formula, symmetry, theory, result
Pt3Ag7, Amm2, r2SCAN meta-GGA, first-neighbor distance r(Pt–Ag) 2.81 Å; d_NN(Pt–Pt) 2.81 Å; d_NN(Ag–Ag) 2.82 Å
Ta3Au4, I4/mmm, r2SCAN meta-GGA, absorptive part of the interband relative permittivity at 0.5 eV 52; absorptive part of the interband relative permittivity at 0.75 eV 39; absorptive part of the interband relative permittivity at 1 eV 34; absorptive part of the interband relative permittivity at 1.25 eV 33; absorptive part of the interband relative permittivity at 1.5 eV 25; absorptive part of the interband relative permittivity at 2 eV 20
NaTlUCl6, P-31c, r²SCAN+U, VB effective density of states at room temperature 4.3e+20 per cm³; spacing between the uppermost valence band and the next one of like spin 0.00 eV; separation of the valence-band edges of the two spin channels 0.76 eV
C11H12N2O4S, P-1, r²SCAN+rVV10, effective mass of electrons at an angle of 10° to [110] 1.3 m_e; effective mass of electrons at an angle of 15° to [1−10] 2.1 m_e; conduction-band effective mass at 5° from the normal to the (001) plane 20 m_e
AuIn2Ga2, P4/mbm, r2SCAN meta-GGA, absorptive part of the interband relative permittivity at 0.5 eV 136; absorptive part of the interband relative permittivity at 0.75 eV 82; absorptive part of the interband relative permittivity at 1 eV 56; absorptive part of the interband relative permittivity at 1.25 eV 50; absorptive part of the interband relative permittivity at 1.5 eV 41; absorptive part of the interband relative permittivity at 2 eV 28
C13H9ClO2, P-1, r²SCAN+rVV10 shifted to the HSE06 gap, n(589 nm) at 13° from c 1.65; refractive index n at 9° from [100] (λ = 589 nm) 1.89; real part of the refractive index at 589 nm with the electric field 26° off the b axis 2.02
Na2TlNp3Se6, C2/m, r²SCAN+rVV10, formation energy -1.59 eV atom⁻¹
La2SnCl2, P-3m1, r²SCAN+rVV10, average Bader volume per La atom 24.0 Å3; average Bader volume per Sn atom 45.8 Å3; average Bader volume per Cl atom 29.1 Å3
RbTl2TiBr6, P-1, HSE06 hybrid DFT, size of the largest magnetic moment inside any titanium atomic sphere 0.87 μB
Bi2MnF8, C2/m, r²SCAN+U shifted to the HSE06 gap, refractive index n at 55° from [100] (λ = 589 nm) 1.83; real part of the refractive index at 589 nm with the electric field 7° off the b axis 1.85; n(589 nm) at 35° from c 1.85
GeBi2Po4, R-3m, r²SCAN+rVV10, average net Bader charge per Ge atom 0.27 e; average net Bader charge per Bi atom 0.50 e; average net Bader charge per Po atom -0.32 e
KGaSb4, Pnma, r²SCAN+rVV10, hole effective mass along the a axis 0.17 m_e; hole effective mass along [010] 0.69 m_e; hole effective mass along c 0.90 m_e
Ni2VSe4, P-42m, r²SCAN+rVV10, magnitude of the V quadrupole coupling constant 1.64 MHz; V NQR frequency ν_NQR (highest line) 0.352 MHz; electric field gradient V_zz at Se -12.0 ×10²¹ V/m²; asymmetry parameter of the electric field gradient at Se 0.41
La6BiSe3S2, C2/m, r²SCAN+rVV10, electric field gradient V_zz at Bi 2.42 ×10²¹ V/m²; asymmetry parameter of the electric field gradient at Bi 0.66; magnitude of the Bi quadrupole coupling constant 24.7 MHz; Bi NQR frequency ν_NQR (highest line) 3.97 MHz; electric field gradient V_zz at S -0.68 ×10²¹ V/m²; asymmetry parameter of the electric field gradient at S 0.19
LiZn2GaCl6, C2/c, r²SCAN+rVV10, first-neighbor distance r(Zn–Cl) 2.24 Å; first-neighbor distance r(Li–Cl) 2.32 Å; first-neighbor distance r(Ga–Cl) 2.91 Å
ThFe2SiC, Cmcm, r2SCAN meta-GGA, resistivity–mean free path product along the worst axis 142 ×10⁻¹⁶ Ω m²